Computed values

crystal & symmetry & system & method & remark & result \\
\hline
TaGe & Pnma & - & r2SCAN & - & volume 16.6 Å³/atom \\
Sn$_2$InCo$_3$ & P6/mmm, hexagonal & - & PBEsol & the magnetic order is undecided & magnetization M 0.14 μB/atom \\
VB2O4 & P21/c & - & r²SCAN+U & - & theoretical band gap 2.98 eV \\
CdAg$_2$GeS$_4$ & Pna2$_1$, orthorhombic & - & r2SCAN & - & magnetization M 0.00 μB/atom \\
ZnFe$_8$ (101) surface & I4/mmm, tetragonal & - & r2SCAN & - & work function 4.03 eV \\
defect chalcopyrite Ga$_2$MnS$_4$ & - & - & Boltzmann equation in the hybrid HSE06 & - & coherence fraction κ$_C$/κ$_L$ at 300 K (HSE06, BTE) 0.58 %; mean frequency-normalised phonon linewidth at 300 K from HSE06 Boltzmann transport 0.95 % \\
AlCdAsSe & R3m, rhombohedral & - & r2SCAN & - & theoretical density 4.80 g/cm³; energy above the lowest-energy combination of other phases 14 meV per atom; cohesive energy E$_c$ 3.20 eV atom⁻¹ \\
Zr$_2$Sc$_2$O$_7$ (111) surface & C2/m, monoclinic & - & r2SCAN & - & surface energy σ 0.96 J m⁻² \\
ScZr7 & Immm & - & r2SCAN & - & volume 23.5 Å³/atom \\
As1 Br6 Hg1 Rb2 & Fm-3m & - & r²SCAN+rVV10 & - & enthalpy of formation -1.05 eV atom⁻¹ \\
WTeSe & P$\bar{3}$m1, trigonal & temperature: 900, carriers: electrons, doping: 19 & r²SCAN's bands with HSE06's correction to the gap (with spin-orbit coupling) & - & theoretical E$_g$ (with SOC) 1.11 eV \\
IrSmSb (201) surface & Pnma, orthorhombic & - & r2SCAN & - & surface energy σ 1.20 J m⁻² \\
Be$_2$MgS$_3$ & Cc, monoclinic & - & HSE06 & - & magnetization M 0.00 μB/atom \\
HfCu$_4$Te$_4$ & I$\bar{4}$2m, tetragonal & gap: HSE06, wavelength: 800, thickness: 500 & an independent-particle absorption spectrum (r²SCAN, shifted to HSE06's gap) & - & theoretical absorption onset offset E$_{onset}$ − E$_g$ 0.25 eV; n(800 nm) 3.26; refractive-index anisotropy at 800 nm 0.033 \\
Co$_3$Ca$_2$As$_4$ & P$\bar{4}$m2, tetragonal & - & r²SCAN+rVV10 & - & largest site-resolved magnetic moment 0.83 Bohr magnetons; magnetization 0.18 T; abs((N_↑ − N_↓)/(N_↑ + N_↓)) at E$_F$ 5 %; energy gain of the FM state over the most stable alternative spin configuration 5 meV per magnetic atom \\
Y$_4$Ra$_3$O$_9$ & R32, rhombohedral & - & r2SCAN & - & enthalpy of formation -3.40 eV atom⁻¹ \\
ScY$_3$O$_6$ & Ia$\bar{3}$, cubic & - & HSE06 & - & volume 14.1 Å³/atom \\
CuNi$_4$Co$_2$ & I4/mmm, tetragonal & - & Meep, on r²SCAN & - & 365 nm extinction ratio as a wire-grid polarizer 26.9 dB; pass-axis transmittance of the wire grid at 365 nm 71 % \\
MgAs$_2$O$_6$ & P$\bar{3}$1m, trigonal & - & Meep, on r²SCAN with the gap of HSE06 & - & efficiency of one zone of a flat lens at a wavelength of 365 nm 42.7 % \\
ScNdSb & I4/mmm, tetragonal & - & r2SCAN & - & ⟨ε$_2$^inter⟩ (λ = 800–2500 nm) 19.6; mean absorption cross section per unit volume of a small sphere in water at wavelengths from 700 to 1350 nm 7.4 μm² per μm³; mean absorption cross section per unit volume of a small sphere in water at wavelengths from 400 to 700 nm 15.9 μm² per μm³ \\
Co$_2$YB$_2$ & I4/mmm, tetragonal & - & r²SCAN+rVV10 & - & enthalpy of formation -0.53 eV atom⁻¹ \\
Pb$_3$HgHo$_2$ (001) surface & Amm2, orthorhombic & - & r2SCAN & - & surface energy σ 0.59 J m⁻² \\
MnFe2Ga3 & Cmmm & - & r²SCAN+DMFT at 600 K with a fixed double counting, paramagnetic, with an assumed rate for phonons & - & ρ(T = 600 K) calculated within DMFT 159 μΩ·cm \\
Al$_5$CuTe$_8$ & P$\bar{4}$2m, tetragonal & - & PBEsol, with HSE06's band energies & - & acoustic-phonon share of the inverse hole mobility 1/μ$_h$ (nearest 5%) 5 %; hole momentum relaxation time 26 fs; hole mobility parallel to the c axis of a uniaxial crystal 35 cm²/Vs; μ$_p$ along the axis of maximum hole mobility, from full matrix elements 62 cm²/Vs; thermopower magnitude at a hole density of 10¹⁸ cm⁻³ from the same model 450 μV K⁻¹; hole density-of-states effective mass (HSE06 bands) 0.94 mₑ \\